{"compound": "Ga1 In2 O6 Sc1", "space_group": "R3, no. 146", "system": "uniaxial strain ∥ [11-20]: -2.4%, transverse dimensions constant", "method": "PBE", "mean distance to the nearest neighbour [Å]": 2.027, "shortest distance from Ga to its first shell of neighbours [Å]": 1.957, "longest distance from Ga to its first shell of neighbours [Å]": 2.115}